DFT results

## bare Ru(0001) versus dried amorphous SiO2, with strained, exposed Si and 1.4 free OH per nm², initial uptake of RuO4 with no inhibitor, p_precursor = 10 Pa
transition-state theory on r2SCAN+rVV10 (no better than guessing on published processes) results
remark: this method missed its lab check on sticking probabilities; first steps on ideal surfaces, not a film's selectivity; one patch of a glass that a learned potential made; the limits are for a further step that takes 1 s or no time; the slab has a lower form; this approach missed its lab check on selectivity; uptake on Ru(0001) may be too high; uptake on dried SiO2 may be too high
lower limit of log10 of the uptake rate on Ru(0001) over that on dried SiO2 (150 °C): 0.0
lower limit of log10 of the uptake rate on Ru(0001) over that on dried SiO2 (250 °C): 0.0
lower limit of log10 of the uptake rate on Ru(0001) over that on dried SiO2 (350 °C): 0.0
upper limit of log10 of the uptake rate on Ru(0001) over that on dried SiO2 (150 °C): 6.1
upper limit of log10 of the uptake rate on Ru(0001) over that on dried SiO2 (250 °C): 8.2
upper limit of log10 of the uptake rate on Ru(0001) over that on dried SiO2 (350 °C): 9.6